DFT results

adsorbate layer of AlCl on Ni2Al3(10-11) with Al termination, in-plane cell area 1.21 nm² / optB88-vdW//rev-vdW-DF2 (remark: not checked against measurements; lies above a mixture of thinner and denser layers in rev-vdW-DF2) / average E_ads at 4.1 adsorbates/nm², negative for exothermic adsorption: -2.01 eV
SiFI2* → SiI2* + F* on the Ni/Si-terminated NiSi(010) surface (lattice parameters b < a < c) / RPBE//rev-vdW-DF2 (remark: not checked against measurements) / reaction energy relative to isolated adsorbed species, without coadsorbate interactions: -0.79 eV
reactant-side complex (gas-phase protolysis, AlH(CH3)F + HF → AlHF2 + CH4), S = 0 / r2SCAN-D4//ωB97X-D3(BJ) (remark: not checked against measurements) / 298 K enthalpy referenced to the isolated reactants: -54.5 kJ mol⁻¹
OH-covered a-SiO2 with 4.1 OH sites per nm², reaction O-H* + SiMe2Cl2 → O-SiMe2Cl* + HCl (first ligand exchange), in-plane supercell area of 1.45 nm² / transition-state theory on r2SCAN+rVV10 (remark: this method missed its lab check on barriers; one patch of a glass that a learned potential made) / log10(k/s⁻¹) from the adsorbed state at 300 °C: 0.5 / log10(k/s⁻¹) from the adsorbed state at 400 °C: 2.1
SiC in No. 186, substitutional Ga on the Si site at a pure-edge threading dislocation (b = a), 4H crystal, dislocation running along [0001], b = 1/3⟨11-20⟩, plane of glide (1-100), energetically preferred core of those found, line coverage of one defect per 10.1 Å / r²SCAN / d_NN(Ga), bulk, q = -1: 2.00 Å / net charge on the gallium atom from Löwdin population analysis, for the bulk defect with total charge -1: 0.53 e
clean anatase TiO2(101), intact adsorbed octafluorocyclobutane, surface concentration Γ = 0.86 nm⁻² / r2SCAN on r2SCAN+rVV10 geometries / vacuum level (VL) shift due to the adsorbate, referenced to the adsorbate-free surface: -0.20 eV
hexagonal GeO2, Mg_Ge defect, charge +2, spin 2, about C1 symmetry, nucleus: Mg with 5 O at 2.00 to 2.24 Å, part of the defect, 3.42 Å from the atom with the most spin / PBEsol on HSE06 geometries (remark: a lower, rearranged state exists; the ground state is unsure; another electronic state than HSE06's) / magnesium-25 quadrupole coupling constant eQV_zz/h: -11.9 MHz / Voronoi spin population of the atom: -0.008 electrons
amorphous InGaO_x (In/Ga = 1/2), Ga atom (bonded to 4 O; 3.76 Å from the defect) at an O vacancy (charge +2; the missing O was bonded to 2 In and 1 Ga; nearest metals In at 2.1 Å, Ga at 2.2 Å, In at 2.5 Å, In at 2.9 Å and In at 3.1 Å) / r²SCAN (remark: such values missed their lab check; a learned potential made the glass; includes a lasting rearrangement of the glass) / ⁷¹Ga quadrupolar coupling constant C_Q: -17.2 MHz / quadrupolar asymmetry parameter η_Q: 0.76
the reaction Al(CH3CH(CH2)CH3)3Cl* → Al(CH3CH(CH2)CH3)2Cl* + CH3CH(CH2)CH3* on Al/Cu-terminated θ-CuAl2(101) / RPBE//rev-vdW-DF2 (remark: this method puts whole depositions too far uphill) / reaction energy relative to isolated adsorbed species, without coadsorbate interactions: -0.78 eV
F-terminated amorphous HfO2 (6.7 F nm⁻²), F atom (bonded to 2 Hf of the surface) of reacted F2 (split into 2 × F (on Hf)), surface concentration Γ = 0.84 nm⁻² / r2SCAN ΔSCF on r2SCAN+rVV10 geometries (remark: its lab check passed, but had no case like this; one small patch, and a learned potential made the glass; the surface is metastable, as it has a lower form; other products may be lower) / F 1s binding energy (referenced to the vacuum level of the adsorbate-free surface, calibrated to one measured line): 690.11 eV
SiH2CH3 on Si-terminated CoSi2(111) with 0.7 iPr-DAD nm⁻² preadsorbed, 1.49 nm² cell, iPr-dad: 1,4-diisopropyl-1,4-diazabutadiene / r2SCAN+rVV10//rev-vdW-DF2 (remark: the same calculation in rev-vdW-DF2 missed its lab check on clean surfaces; the clean surface's cell may differ in width) / change in E_ads with respect to the pristine surface (positive = less strongly bound): -0.09 eV
CH3CH2OH adsorbed on Ru(0001) precovered with 2.5 acac per nm², 1.59 nm² cell, acac: acetylacetonate / rev-vdW-DF2 (remark: this method missed its lab check on clean surfaces; the clean surface's cell may differ in width) / change in E_ads with respect to the pristine surface (positive = less strongly bound): -0.05 eV